First-principles data

ScInN2 [R-3m] by DFT (PBE) -> unit-cell edge length a 3.286 Å, cell length c 15.77 Å, density 6.346 g/cc, average nearest-neighbor distance 2.288 Å, d_min(In–first shell) 2.348 Å, longest In–neighbour distance in the first coordination sphere 2.348 Å
GeCSn6 [Cm] by DFT (r2SCAN) -> heat of formation 0.40 eV/atom
YInGa2O6 [R3], +2% biaxial strain in the (10-10) plane by DFT (PBE) -> E_strain 6.483 meV per atom, average in-plane stress (tensile positive) 4.423 GPa
Zr3Co3Ge2Si [P-6] by DFT (LDA) -> N(E) within ~0.2 eV of EF 0.747 states/eV per atom, spin polarization around the Fermi energy 1.54 %